Simulation summary

- Y$_{6}$GeTe$_{3}$Se$_{2}$ in #12, Br-for-Te substitution (site 1 of 2), 1 of 9 replaced: LDA density of states N(E) averaged over approximately E$_{F}$ ± 0.4 eV 0.426 states/eV per atom